formula & space group & functional & result \\
\hline
melilite-type Ca₂Ge₂MgO₇ & - & r2SCAN + spin-orbit coupling & VB spin splitting 4 meV; energy separation of the spin-split conduction bands 0.00 meV \\
InLiTe₄Zn₂ & I4̄2m, tetragonal & r2SCAN+rVV10 & E_f -0.63 eV atom⁻¹ \\
Hf₃PdRh₂ & Cmmm, orthorhombic & DFT (r2SCAN) & Drude plasma energy ħΩ_p 5.56 eV; vF,rms 4.89 ×10⁵ m/s; bulk resistivity × electron mean free path 8.22 ×10⁻¹⁶ Ω m²; plasma frequency along the direction where it is lowest 5.06 eV; maximum plasma frequency 5.87 eV; resistivity–mean free path product along the best axis 7.36 ×10⁻¹⁶ Ω m² \\
filled skutterudite LaOs4P12 & Im-3 & DFT (r2SCAN) & principal component of the electric field gradient at the lanthanum site 0.00 ×10²¹ V/m²; principal component of the electric field gradient at the phosphorus site -5.75 ×10²¹ V/m²; η of the EFG at P 0.56 \\